When La8Al2Si (C2/m) is calculated with r2SCAN, the n(La 5d) per atom summed over filled states is 2.3, the occupied La 5d band center relative to the Fermi level is -1.29 eV, the n(La 4f) per atom summed over filled states is 0.1, the occupied La 4f band center relative to the Fermi level is -0.91 eV, the n(Al 3p) per atom summed over filled states is 2.1 and the occupied Al 3p band center relative to the Fermi level is -1.31 eV.
When MoIr2 (Pnma) is calculated with r2SCAN, the n(Mo 4d) per atom summed over filled states is 5.2, the occupied Mo 4d band center relative to the Fermi level is -3.35 eV, the n(Ir 5d) per atom summed over filled states is 7.8 and the occupied Ir 5d band center relative to the Fermi level is -3.86 eV.
We ran r2SCAN on LaRhGe3 (I4mm) and found that its n(La 5d) per atom summed over filled states is 2.1, its occupied La 5d band center relative to the Fermi level is -3.11 eV, its n(La 4f) per atom summed over filled states is 0.2, its occupied La 4f band center relative to the Fermi level is -1.77 eV, its n(Rh 4d) per atom summed over filled states is 8.4 and its occupied Rh 4d band center relative to the Fermi level is -3.13 eV.
When SrLaCoMnO6 (Cm) is calculated with r2SCAN+U, the n(La 5d) per atom summed over filled states is 1.1, the VBM-referenced center of mass of the occupied La 5d partial DOS is -2.85 eV, the n(La 4f) per atom summed over filled states is 0.2, the VBM-referenced center of mass of the occupied La 4f partial DOS is -1.90 eV, the n(Co 3d) per atom summed over filled states is 6.8 and the VBM-referenced center of mass of the occupied Co 3d partial DOS is -5.00 eV.
We ran r2SCAN on SrMgAl (Pnma) and found that its n(Al 3p) per atom summed over filled states is 3.5 and its occupied Al 3p band center relative to the Fermi level is -1.23 eV.
When CaY2CuAu2In3 (Amm2) is calculated with r2SCAN, the n(In 5s) per atom summed over filled states is 1.3, the occupied In 5s band center relative to the Fermi level is -5.71 eV, the n(In 5p) per atom summed over filled states is 2.5 and the occupied In 5p band center relative to the Fermi level is -2.53 eV.
We ran r2SCAN+rVV10 on C11H11NO4 (P21) and found that its n(C 2p) per atom summed over filled states is 2.6, its VBM-referenced center of mass of the occupied C 2p partial DOS is -4.57 eV, its n(H 1s) per atom summed over filled states is 0.7, its VBM-referenced center of mass of the occupied H 1s partial DOS is -5.23 eV, its n(O 2p) per atom summed over filled states is 4.4 and its VBM-referenced center of mass of the occupied O 2p partial DOS is -3.69 eV.
When CaLa4Se5 (I4/m) is calculated with r2SCAN+rVV10, the n(La 5d) per atom summed over filled states is 2.2, the n(La 4f) per atom summed over filled states is 0.2, the occupied La 4f band center relative to the Fermi level is -2.47 eV, the n(Se 4p) per atom summed over filled states is 4.6 and the occupied Se 4p band center relative to the Fermi level is -4.42 eV.